- OH-terminated α-cristobalite SiO2(101), 4.9 single SiOH/nm², reaction O-Mg(C5H5)* + O3 → O-Mg(C5H5O3)* (oxidant's insertion; following O-H* + MgCp2 → O-Mg(C5H5)* + CpH; the grafted Mg is bonded to one O and one OH of the surface), surface supercell of 1.63 nm²: r²SCAN+rVV10 (remark: not checked against measurements; a barrierless path may exist; a higher saddle may lie on the way; a spin crossing wasn't calculated; one determinant describes ozone poorly; other bonds change too; the saddle covers only part of the step; the saddle may be that of another motion) activation barrier from the start of the path 0.13 eV, transition-state energy relative to the separated reactants -2.14 eV